Simulation summary

When Sc at the Hf position complexed with N at the O position in o-hafnium dioxide [Pca21] (q = 0, 3-coordinate O site, point group C1) is calculated with r2SCAN, the N-O bond distance at the defect site is 1.528 Å and the total spin moment m_spin is 0 μB.

We ran HSE06 on P at the Si position complexed with Ga at the Si position in alpha-quartz silicon dioxide (charge +1, spin 1/2, about C1 symmetry, nucleus: O with 2 Si at 1.59 to 1.64 Å, 2.59 Å from the atom with the most spin) (remark: HSE06, which gave the structure, may spread the hole too far) and found that its site-projected net spin of p character (PAW sphere) is 0.033 electrons.